Computed values

gaseous W(CF3)F5, name: pentafluoro(trifluoromethyl)tungsten / G0W0@ωB97X-D3(BJ)//ωB97X-D3(BJ) (remark: not checked against measurements) / electron binding energy of occupied level 13, numbered downward from the highest with degenerate levels taken together 37.5 eV / electron binding energy of occupied level 14, numbered downward from the highest with degenerate levels taken together 38.5 eV
In substituting for Hf near the a-HfO2/a-InGaZnO4 interface, 0.4 Å from interface 1 in a-HfO2, coordinated by 6 O / TASK (remark: one site in one model; includes a wider rearrangement of the stack; involves a charge at which the stack's own anions bond to each other; not converged with the cell's size; the same calculation in HSE06 missed its lab check) / trap energy ET − EV for the +1/-1 transition, with respect to the a-InGaZnO4 valence band 0.72 eV
a single Na adatom on Zn(0001) / transition-state theory on RPBE with r2SCAN+rVV10's prefactor (remark: the same calculation in r2SCAN+rVV10 missed its lab check on barriers; a barrier under about 0.01 eV isn't resolved; only a scale, as the barrier is under 3 kT) / Γ_hop per path in the easiest direction at 25 °C 1.3e+12 s⁻¹ / Γ_hop per path in the easiest direction at 100 °C 1.3e+12 s⁻¹ / Γ_hop per path in the easiest direction at 250 °C 1.3e+12 s⁻¹ / Γ_hop per path in the easiest direction at 400 °C 1.3e+12 s⁻¹
trisilylamine adsorbed on Ge(100)-(2×1), with one Cl on each dimer atom, adsorbed without dissociation, 0.78/nm² / HSE06-D3//r2SCAN+rVV10 (remark: not checked against measurements; at best metastable, as a reacted form is lower in r2SCAN+rVV10) / Ead (negative values indicate attraction to the surface) -0.46 eV
near-interface V_In in a pseudomorphic In0.5Ga0.5As/InP(001) heterostructure, 5.1 Å deep in In0.5Ga0.5As, measured from interface 1, 4-fold coordinated by As / TASK (remark: one site in one model; one charge is only metastable; the defect moves or rebonds away from this site; the same calculation in HSE06 missed its lab check) / (0/-1) charge transition level above the VBM of In0.5Ga0.5As -0.14 eV
Si2N2O in Cmc21, B on Si's site next to B on Si's site, charge -1, spin 1/2, about C1 symmetry, nucleus: O with 2 Si at 1.62 to 1.63 Å, 2.82 Å from the atom with the most spin / DD-PBE0 on HSE06 geometries / Fermi contact hyperfine coupling a_iso of ¹⁷O -3.96 MHz / axial component of the ¹⁷O hyperfine tensor, (A∥ − A_iso)/2 -2.95 MHz / ¹⁷O NQCC -5.58 MHz / local spin population from Voronoi analysis 0.015 electrons
MgAl2O4 in non-crystalline form, one He atom, energetically preferred site in one glass model, centered 2.47 Å from the nearest atom of the unperturbed network, closest approach He–Al at 2.49 Å / r2SCAN+rVV10 (remark: not checked against measurements; a learned potential made the glass) / solution energy E_sol (gas-phase reference, negative = bound) 0.23 eV / solution-energy zero-point correction ΔE_ZPE 0.05 eV
zinc blende GaN with Be on 12.5% of the cation sites and Hf on 12.5% of the cation sites, stress-free, one quasi-random Ga36Be6Hf6N48 cell / LDA (remark: not checked against measurements) / unit-cell dimension a 4.450 angstrom
oxidation of the Ge–Si bond in SiGe (modeled by the cluster GeH3-SiH3) by H2O2 combined with HF in aqueous solution, explicit solvation +3 H2O, 1 M etchant, components pre-bound, alternative to the lowest path located, one-step oxidation / ωB97M-V/C-PCM//B3LYP-D4 (remark: this method missed its lab check; ωB97M-V's barriers for Ge and SiGe are far above those from measured etch rates) / Gibbs free energy barrier at 25 °C (largest rise from the reactants or any preceding minimum) 143.0 kJ/mol
amorphous In-Zn oxide (In:Zn = 5:1), O atom (bonded to 3 In at 2.08 to 2.14 Å), defect-free, quenched sample 4 / HSE06 on r2SCAN geometries (remark: such values missed their lab check; a learned potential made the glass) / ¹⁷O NMR quadrupolar coupling parameter C_Q 5.27 MHz
reaction Cu(hfac)2(g) + [AlI3]2(g) + 21/2 H2(g) → CuAl(s) + Al(hfac)I2(g) + CH3CCH(g) + C2H4(g) + 2 H2O(g) + 6 HF(g) + 4 HI(g), hfac: hexafluoroacetylacetonate / rev-vdW-DF2 (remark: this method missed its lab check, putting depositions too far uphill) / ZPE-uncorrected reaction energy (electronic energies only) -1.26 eV / free energy change of the reaction at 200 °C, 1 bar of each gas -3.21 eV / free energy change of the reaction at 300 °C, 1 bar of each gas -3.81 eV / free energy change of the reaction at 400 °C, 1 bar of each gas -4.39 eV
amorphous InGaZnO_x (In/Ga/Zn molar ratio 2/3/1), O atom (bonded to 1 In and 2 Ga at 1.85 to 2.25 Å), pristine structure from quench run 6 / r²SCAN (remark: such values missed their lab check; a learned potential made the glass) / ¹⁷O NMR quadrupolar coupling parameter C_Q 4.06 MHz / asymmetry parameter η of the electric field gradient tensor 0.39
HfCp(NMe2)3 adsorbed on hydroxylated monoclinic HfO2(001), with 7.6 bridging OH per nm², coverage 0.95 per nm², reacted: HfC11H24N3 (with H from the surface, on Hf and O) / r2SCAN+rVV10 (remark: not checked against measurements; other products may be lower) / E_ads for reactive adsorption from the gas phase (negative if exothermic) -1.85 eV
β-Si3N4(0001) terminated with 6.0 NH2 and 6.0 NH groups per nm², reaction N-H* + SiH3Me → N-SiH2Me* + H2 (first ligand exchange), cell area 1.50 nm² / r2SCAN+rVV10 / highest occupied level of the slab relative to the vacuum level after the reaction and removal of any gaseous product -4.45 eV / position of the reacted slab's lowest empty electronic state relative to E_vac after release of any product gas -0.59 eV / Δμz per cell (z outward, surface after the step minus surface before, any gaseous product removed) -0.17 e Å
the aqueous cleavage of the Si-O bond of Si(OH)2F-OSiH3 (a cluster model of SiO2) by HF, 4 further explicit waters, etchant at 1 mol/L, associative path / r2SCAN-D4/SMD//B3LYP-D4 (remark: this method missed its lab check; the change with temperature is unreliable) / log10 of the Eyring rate constant per bond (s⁻¹) at 80 °C and 1 M etchant 6.4
am-Ga2O3, Ga atom (bonded to 4 O; 3.09 Å from the defect) at an O vacancy (charge 0; the missing O was bonded to 3 Ga; nearest metals Ga at 1.6 Å, Ga at 1.8 Å, Ga at 2.1 Å, Ga at 3.1 Å and Ga at 3.3 Å) / LAK on r2SCAN geometries (remark: such values missed their lab check; a learned potential made the glass) / ⁷¹Ga quadrupolar coupling constant C_Q 17.9 MHz
Al_i in amorphous Hf2Si2O5N2, for q = +3, averaged over cells with only the lowest-energy site of each counted / r²SCAN (remark: this method missed its lab check; a learned potential made the glass) / distance from Al to its nearest neighbor 1.76 angstrom
4H-carborundum, Sc_Si–Ti_Si center, 4H polytype, -1 charge state, Si site with 4 C neighbors at 1.88–1.89 Å / r²SCAN / QTAIM charge of a single Si atom 3.4 Å away from the defect centre 2.74 e / QTAIM charge of a single C atom 3.5 Å away from the defect centre -2.64 e / QTAIM charge of a single Si atom 4.0 Å away from the defect centre 2.73 e / ⟨q_Bader⟩ over 2 Si atoms at 4.1 Å from the defect centre 2.74 e / QTAIM charge of a single Si atom 4.6 Å away from the defect centre 2.75 e
Dy2O3 in Ia-3, interstitial Ru / r²SCAN / QTAIM charge of the Ru atom with the defect in the -2 charge state -0.72 e
Co(iPr-amd)2 adsorbed on Si-terminated CoSi2(111) precovered with 0.7 iPr-amd per nm², 1.49 nm² cell, iPr-amd: N,N'-diisopropylacetamidinate / rev-vdW-DF2 (remark: this method missed its lab check on clean surfaces) / adsorption energy, with more negative values meaning stronger binding -1.53 eV
amorphous In-Ga-Zn oxide (In:Ga:Zn = 3:1:1), O atom (bonded to 3 In and 1 Zn; 2.74 Å from the defect) at an O vacancy (charge 0; the missing O was bonded to 2 In, 1 Ga and 1 Zn; nearest metals Ga at 1.4 Å, In at 2.0 Å, In at 2.2 Å, Zn at 2.6 Å and Ga at 3.2 Å) / r²SCAN (remark: such values missed their lab check; a learned potential made the glass; it may ionize in a larger cell) / ¹⁷O NMR quadrupolar coupling parameter C_Q 3.02 MHz / asymmetry parameter η of the electric field gradient tensor 0.56
interstitial H in amorphous InGaZnO4 (cooled at 270 K/ps), 168-atom sample no. 4 / r2SCAN + transition-state theory (remark: a learned potential made the glass; the activation energy is too high, to judge by measurements) / log10 of the Arrhenius prefactor of the diffusivity in cm²/s for charge +1 between 100 and 400 °C -2.5
H2 on Al/Ir-terminated IrAl(110) with 8.8 preadsorbed CH3 per nm², supercell area of 1.02 nm² / RPBE//rev-vdW-DF2 (remark: the same calculation in rev-vdW-DF2 missed its lab check on clean surfaces; it may split as it lands) / coverage-induced change in adsorption energy from the clean surface (positive if weaker) 0.00 eV
zinc-blende aluminium arsenide in #216, Be_Al–V_As center, charge 0, atom: As with 1 Be at 2.22 Å and 3 Al at 2.45 to 2.46 Å, 2.2 Å from the defect / r2SCAN ΔSCF (remark: such values missed their lab check; one k-point can split like atoms by about 0.3 eV) / EB(As 3d) − EB(As 3d, perfect crystal) -0.13 eV / initial-state contribution to the As 3d core-level shift relative to the perfect crystal -0.16 eV / final-state contribution to the As 3d core-level shift relative to the perfect crystal 0.03 eV